RPBE predicts that diffusion of the pair of substitutional Cl and a vacancy on Si sites along the coincidence interface of tetragonal MoSi2(110) with Ta-terminated WC-type TaN(0001) (matched at 4:9 surface cells, rotated by 0.1°, TaN strained by 2.8% and 2.5%) (remark: the same calculation in r2SCAN missed its lab check; an idealized interface) has an E_segr vs the same defect in bulk MoSi2 (<0 = bound) of -1.97 eV.

PBEsol gives diffusion of the pair of substitutional Sb and a vacancy on Si sites along the coincidence interface of tetragonal MoSi2(110) with Ti-terminated TiN(111) (matched at 4:9 surface cells, rotated by 0.1°, TiN strained by 0.9% and 0.6%) (remark: the same calculation in r2SCAN missed its lab check; an idealized interface) an E_segr vs the same defect in bulk MoSi2 (<0 = bound) of -1.30 eV.

PBEsol gives diffusion of the Si self-interstitial along the coincidence interface of tetragonal MoSi2(110) with Si-terminated 3C-SiC(111) (matched at 4:9 surface cells, rotated by 0.1°, SiC strained by -2% and -2.3%) (remark: the same calculation in r2SCAN missed its lab check; an idealized interface) an E_segr vs the same defect in bulk MoSi2 (<0 = bound) of -2.57 eV.

r2SCAN+rVV10 predicts that diffusion of the Si self-interstitial along the coincidence interface of tetragonal MoSi2(110) with two sheets of graphene (matched at 4:13 surface cells, rotated by 13.9°, graphene strained by 2.1% and 1.8%) (remark: the same calculation in r2SCAN missed its lab check; an idealized interface) has an E_segr vs the same defect in bulk MoSi2 (<0 = bound) of -4.09 eV.

RPBE gives diffusion of the pair of substitutional S and a vacancy on Si sites along the (114)[1-10] symmetric tilt grain boundary in C11b MoSi2 (remark: not checked against measurements) an E_segr vs the same defect in bulk MoSi2 (<0 = bound) of -2.48 eV.